DFT results

Compound & Space group & System & Theory & Result \\
\hline
cubic boron monoarsenide & #216 & +4.5% uniaxial strain along [111], other dimensions held & GFN1-xTB (tight binding) & hole effective mass (harmonic mean over directions) 0.214 m_0; strain energy 27.26 meV per atom; σ (uniaxial, tension positive) 14.11 GPa \\
In$_2$AlN$_3$ & #164 & +1.2% uniaxial strain along [0001] & DFT (PBEsol) & bulk modulus K 194 GPa \\